Computed values

crystal  symmetry  case  functional  volume [Å³ per atom]
Nb3FeCu  Fmmm  -0.75% biaxial strain in the (001) plane  DFT-PBEsol  15.5
Al8Cu3NiRu4  Amm2, orthorhombic  (010)-plane biaxial strain: -1%  PET-OMat-S (machine-learned potential)  13.2
GaCu2AuMg4  R-3m, rhombohedral  -  MACE-MPA-0 (machine-learned potential)  17.0
Mn4GeC2As  P-6m2, hexagonal  -  MACE-MPA-0 (machine-learned potential)  11.3
ScBN2  R3m, rhombohedral  -  DFT-PBEsol  9.8
Ca8Zn6CdGa  Cmmm  -  PET-OMat-S (machine-learned potential)  25.4
Ni3O8  R-3, rhombohedral  -  MACE-MPA-0 (machine-learned potential)  9.6
CSe2  P42/mnm, tetragonal  at 0.5 GPa, initial structure P41212  HSE06+D3  31.4
Pb5Au2  R-3m, rhombohedral  -  DFT-r2SCAN  29.2
Pu2SOF2  P-4m2, tetragonal  -  DFT-HSE06  17.7
PbCa2Cl6  P-31m, trigonal  (0001)-plane biaxial strain: -0.75%  rev-vdW-DF2  28.7
Pb3Ni2IrLa3  P-62m, hexagonal  (0001)-plane biaxial strain: -2.25%  DFT-PBEsol  22.3